Simulation summary

rev-vdW-DF2 predicts that the decomposition of chemisorbed or physisorbed Al(C₂H₅)₃F to surface-bound Al(C₂H₅)₃ and F on Al/Ir-terminated IrAl(110) has a r(Al···F) of the scissile bond in the transition structure of 5.23 Å, an imaginary frequency of the transition state (magnitude, rigid slab) of 73 cm-1, a total net Bader charge of the adsorbed species in the TS geometry of 0.04 e and a ZPE correction to the forward barrier of -0.04 eV. r²SCAN+rVV10 predicts that polar orthorhombic (Pca21) Hf₀.₅Zr₀.₅O₂ with C on 6.25% of the cation sites (zero external stress, one Hf₁₅Zr₁₅C₂O₆₄ SQS supercell, one domain, index 1 for the long axis and 3 for the polar axis, pointing along P relative to fluorite) has a clamped-ion piezoelectric constant e33 of 0.56 C/m², an e33 (internal-strain contribution) of -1.34 C/m² and a clamped-ion C33 of 455 GPa. r²SCAN+rVV10 predicts that rock-salt AlN doped with 16.7 at.% Er (cation basis) (fully relaxed, single Al₄₀Er₈N₄₈ SQS) has a mean net Bader charge of Al of 2.52 e, a mean net Bader charge of Er of 1.91 e and a mean net Bader charge of N of -2.42 e. rev-vdW-DF2 predicts that the BCl₂ adsorbate on Ru(0001) (remark: this method missed its lab check; some starts fell apart, so it may be short-lived) has an E_form (ref. HCl(g), BH₃(g), H₂(g)) of -3.28 eV. HSE06 on r²SCAN+rVV10 geometries predicts that monoclinic (P21/c) Hf0.5Zr0.5O2 with Al on 6.25% of the cation sites and compensating vacancies on 1.56% of the O sites (clamped to the polar phase's (111) plane at -2% biaxial strain, in its own lowest orientation, one quasi-random Hf15Zr15Al2O63 cell) (remark: not checked against measurements; the monoclinic phase is strongly distorted) has a theoretical E_g (counting any defect levels) of 5.58 eV. rev-vdW-DF2 gives CH4 adsorbed on Al-terminated θ-CuAl2(001) a length of the C–H bond in the adsorbed state of 1.10 Å. r²SCAN+rVV10 predicts that Nb on Hf's site in 1T-HfS2 (space group P-3m1) has a Bader charge on Nb for defect charge state q = +1 of 2.11 e, a Bader charge on Nb for defect charge state q = 0 of 1.93 e and a Bader charge on Nb for defect charge state q = -1 of 1.76 e. r²SCAN with HSE06 band edges gives the point defect Coᵢ in β-Ga₂O₃ (space group C2/m) (under the most favourable growth conditions for the dopant, Δμ_Co = 0 eV relative to the elemental phase) (remark: a lower state may be missing; not checked against measurements) a defect formation energy of the +2 charge state for E_F at the valence band edge of -2.72 eV, a defect formation energy of the +1 charge state for E_F at the valence band edge of 0.17 eV, a defect formation energy of the 0 charge state for E_F at the valence band edge of 4.15 eV, a defect formation energy of the -1 charge state for E_F at the valence band edge of 8.79 eV and a midgap formation energy of 1.48 eV. optB88-vdW//rev-vdW-DF2 predicts that the reaction BCl* + H* → HCl* + B* on Ir(111) (remark: the same calculation in rev-vdW-DF2 missed its lab check; only an estimate, as no saddle converged) has a transition-state energy relative to the separately adsorbed reactants of 1.94 eV. r²SCAN on r²SCAN+rVV10 geometries predicts that a C atom (in a molecule with no bond to the surface; bonded to 3 H and N; one of 8 alike) of intact adsorbed Sn(NMe2)4 on non-crystalline SiO₂ carrying 4.1 OH per nm² of surface (areal coverage of 0.69 per square nanometer) (remark: one small patch, and a learned potential made the glass; the surface is metastable, as it has a lower form; at best metastable, as a reacted form is lower) has a Q_Bader of C (ground state) of 0.33 e, a Q_Bader of C (final state, incl. core-hole charge) of -0.72 e, an increase in the adsorbate's Bader electron population with the core hole (an overestimate of the charge transfer) of 0.06 and a peak-to-peak variation of the initial-state carbon 1s shift among like atoms of 0.67 eV. r²SCAN+rVV10 gives regular In-O bond near the a-Al₂O₃/a-In₃GaZn₂O₈ interface (1.7 Å into the amorphous In3GaZn2O8 from interface 1, total charge 0, reaction: among the atoms of In-O + HF, a step that breaks In-O, Zn-O, O-Al and O-H and forms Ga-F, In-O, In-O and O-H) (remark: one path at one site in one model; not checked against measurements) an E_IS − E(site⁰) − E(HF, gas) of -0.23 eV and an E_FS relative to neutral site + HF(g) of -1.13 eV. LDA predicts that tetragonal (P42/nmc) ZrO₂:Gd with Gd at a cation-site fraction of 6.25% and compensating V_O at an O-site fraction of 1.56% (epitaxial constraint: polar phase (001), biaxial strain -3%, orientation of lowest energy for this phase, 1 SQS, Zr₃₀Gd₂O₆₃) (remark: not checked against measurements) has a smallest pseudocubic lattice constant of 4.891 Å, a length of the middle pseudocubic axis of 5.059 Å and a longest edge of the pseudocubic cell of 5.146 Å. ωB97M-V//ωB97X-D3(BJ) predicts that the gas-phase dissociative electron attachment e⁻ + SiMe2(CF3) → SiMe(CF3) + CH3⁻ (remark: not checked against measurements) has a thermochemical onset at 0 K of 2.54 eV. r²SCAN ΔSCF on r²SCAN+rVV10 geometries gives a Cl atom (bonded to Ta) of intact adsorbed TaCl5 on clean Rh(111) surface (areal coverage of 1.01 per square nanometer) (remark: not checked against measurements; a charge-transfer final state, so the main line may lie higher) a Cl 2p3/2 BE shift (adsorbate-free surface's work function added, ref. Ta-bound Cl in TaCl₅ gas, 2.27 Å from its non-H neighbor) of -3.38 eV and a final-state (screening) part of the Cl 2p3/2 shift (relative to Cl bonded to Ta in gaseous TaCl5, 2.27 Å from its heavy neighbour, after adding the adsorbate-free surface's work function) of -1.98 eV. LC-ωPBE gives the AsGaIn≡As• defect near the interface of Al₂O₃ on As-ended In₀.₅Ga₀.₅As(001) (1.3 Å into the In0.5Ga0.5As from interface 1, the upper As-terminated (001) face of In0.5Ga0.5As against Al2O3, total charge 0, reaction: As• + HF → As-F + H) (remark: one path at one site in one model; the dangling bond's spin starts on another atom; the released atom ends up bonded, not free; an end point may not be fully relaxed; may include a change elsewhere in the stack; more than one step, with one saddle converged; the path dips below its start; not checked against measurements) a barrier for the forward reaction of 1.47 eV. HSE06 on r²SCAN geometries gives an In atom (bonded to 6 O; 3.25 Å from the defect) at an O vacancy (charge 0; the missing O was bonded to 1 In and 2 Zn; nearest metals Zn at 1.4 Å, In at 1.7 Å, Zn at 1.8 Å, In at 3.2 Å and Zn at 3.5 Å) in amorphous InGaZnO4 (cooled at 270 K/ps) (remark: such values missed their lab check, which had only other elements; a learned potential made the glass; the structure isn't a minimum in HSE06) a nuclear quadrupole interaction constant C_Q(¹¹⁵In) of 156 MHz. PBEsol predicts that Ti-site-substituted SrTiO₃ in the perovskite structure (7 Zr per 8 f.u.) (single SQS realization, relaxed to zero stress then held at constant strain, P-1 symmetry, a ≤ b ≤ c in the pseudocubic frame, monodomain state at 0 K) (remark: not checked against measurements; omits the quantum motion that keeps real SrTiO3 non-polar) has a dielectric constant along b between fields of ±1 MV/cm of 69.9, a field-induced polarization along b at 1 MV/cm of 6.10 μC/cm2 and an energy-storage density W at E = 1 MV/cm (E ∥ b) of 2.68 J/cm³. HSE06 on r²SCAN geometries predicts that a Zn atom (bonded to 4 O; 3.66 Å from the defect) at an O vacancy (charge +2; the missing O was bonded to 2 In, 1 Ga and 1 Zn; nearest metals In at 2.2 Å, Ga at 2.3 Å, In at 2.3 Å, Zn at 2.9 Å and Zn at 3.4 Å) in amorphous In-Ga-Zn-O (In:Ga:Zn = 2:1:3) (remark: such values missed their lab check; a learned potential made the glass; includes a lasting rearrangement of the glass) has a zinc-67 quadrupolar coupling C_Q of 18.5 MHz. PBEsol (partly with r²SCAN force constants) + T-matrix and Boltzmann transport predicts that the point defect Hf_Sn in tetragonal rutile SnO₂ (isotropic average, with 1e20 neutral defects per cm³) (remark: the same calculation in r2SCAN missed its lab check) has a κ_lat at 300 K with the defects modeled as pure mass disorder of 35.1 W/m·K and a lattice thermal conductivity at 300 K with defect scattering from force-constant changes only of 35.8 W/m·K. r²SCAN+rVV10 gives an NbOI2-type monolayer of NbOCl2 (at +1% biaxial strain, relaxed from a polar start) (remark: not checked against measurements) a theoretical E_g of 1.15 eV. PBE0-D3(BJ)//ωB97X-D3(BJ) predicts that the gas-phase reaction MoOCl4 + SiF(OH)(OSiH3)2 → Mo(OSiF(OSiH3)2)(OH)Cl4 (second reactant: a molecular model of a silanol beside a fluoride; surface modeled: silica) (remark: not checked against measurements) has a ΔH_rxn at 298 K of 33.7 kJ/mol. B2GP-PLYP-D3(BJ)//ωB97X-D3(BJ) predicts that the gas-phase ion-pair formation e⁻ + InH2(OiPr) → InH2⁻ + OiPr⁺ (rearranged) + e⁻ (remark: not checked against measurements) has a thermochemical onset at 0 K of 7.75 eV. transition-state theory on optB88-vdW//r²SCAN+rVV10 gives the reaction [C4H9S]* + HfCp2Cl2 → Cl* + [C4H9S]Hf(C5H5)2Cl (HfCp2Cl2 = dichlorobis(cyclopentadienyl)hafnium) at a full inhibitor layer of butanethiol (bound by BuSH + OH* → C4H9S* + H2O; 3.3 per nm²) on amorphous HfO2 with 6.7 OH per nm² (1.19 nm² cell, gas at 10 Pa) (remark: not checked against measurements; one patch of a glass that a learned potential made; the separated products may be too high; with estimated vibrations) an E_A (Arrhenius) for volatile product desorption at 250 °C of 1.15 eV and a lg(k_des/s⁻¹) for gaseous product desorption, T = 250 °C of 9.5. scalar-relativistic MP2 predicts that an isolated pair of neutral Ar and Pb atoms (lowest electronic state found, relative to the separate atoms) (remark: not checked against measurements; lacks spin-orbit coupling, which matters here) has a potential energy of interaction with the atoms 1.6 Å apart of 19.69 eV, a potential energy of interaction with the atoms 1.8 Å apart of 9.500 eV, a potential energy of interaction with the atoms 2 Å apart of 4.530 eV, a potential energy of interaction with the atoms 2.2 Å apart of 2.094 eV, a potential energy of interaction with the atoms 2.4 Å apart of 0.905 eV and a potential energy of interaction with the atoms 2.6 Å apart of 0.339 eV. HISS predicts that an O vacancy in the near-interface region of SiO₂ on strained Si₀.₇₅Ge₀.₂₅(001) (matched to Si) (distance to interface 2 = 4.5 Å, in a-SiO₂, Si coordination number 2) (remark: one site in one model; one charge is only metastable; the same calculation in HSE06 missed its lab check) has an energy of the +1/0 transition level relative to the valence-band edge of Si₀.₇₅Ge₀.₂₅ of -1.91 eV. PBE0-D3(BJ) on r²SCAN+rVV10 geometries predicts that one Ne atom in non-crystalline ZrO₂ (at the minimum-energy site of one simulation cell, centre 2.37 Å from the closest atom of the guest-free glass, closest contact Ne···O = 2.44 Å) (remark: not checked against measurements; a learned potential made the glass) has a solution energy (relative to the free gas, negative if bound) of 0.40 eV. transition-state theory with Eckart tunneling on PW6B95-D3(BJ)//ωB97X-D3(BJ) gives the protonolysis reaction AlH(CH₃)₂(g) + HCOOH(g) → Al(HCOO)(CH₃)₂(g) + H₂(g) (remark: the same calculation in ωB97M-V missed its lab check on rates; in ωB97M-V at 300 °C it's limited by collisions, so only an upper bound; part of the path wasn't followed, so the barrier may be higher; overstated, as the saddle lies below the reactants) a log10 k_HPL at 100 °C (k in cm³/molecule/s) of -9.4, a log10 k_HPL at 200 °C (k in cm³/molecule/s) of -9.3, a log10 k_HPL at 300 °C (k in cm³/molecule/s) of -9.3 and a log10 k_HPL at 400 °C (k in cm³/molecule/s) of -9.2. HSE06 on r²SCAN geometries predicts that an O atom (bonded to 3 In; 3.47 Å from the defect) at interstitial H (charge -1; as H on metal; nearest metals In at 1.9 Å, In at 1.9 Å, In at 3.0 Å, In at 3.1 Å and In at 3.4 Å) in amorphous In-Zn oxide (In:Zn = 2:1) (remark: such values missed their lab check; a learned potential made the glass; the structure isn't a minimum in HSE06; usually not the lowest form at this charge) has a ¹⁷O quadrupolar coupling constant C_Q of 5.74 MHz. LAK on r²SCAN geometries gives an O atom (bonded to 2 In and 1 Ga; 3.45 Å from the defect) at an O vacancy (charge 0; the missing O was bonded to 2 In and 1 Ga; nearest metals Ga at 1.6 Å, In at 2.0 Å, In at 2.2 Å, Ga at 3.0 Å and In at 3.5 Å) in amorphous In-Ga oxide (In:Ga = 3:1) (remark: such values missed their lab check; a learned potential made the glass) a ¹⁷O quadrupolar coupling constant C_Q of 5.71 MHz. PBE0-D3(BJ)//ωB97X-D3(BJ) predicts that gaseous Ir(PF3)⁻ (singlet, anion of: (trifluorophosphine)iridium) (remark: a ground state's spin is unsure) has an E_el(S = 1) − E_el(S = 0) of 0.21 eV. ωB97X-D3(BJ) gives gaseous B(NMe3) (name: (trimethylamine)boron) a zero point energy (ZPE) of 3.373 eV. ωB97M-V/SMD//B3LYP-D4 predicts that the second intermediate in the aqueous cleavage of the Si-O bond of Si(NH2)2(OH)-OSiH3 (a cluster model of silicon oxynitride) by H3PO4 (3 further explicit waters, etchant at 1 mol/L, associative path; at this point: adduct) has a Wiberg bond index of the Si–O bond to the leaving group of 0.70, an IAO charge on the central Si atom of 1.86 e and an IAO atomic charge on the departing O atom of -1.02 e.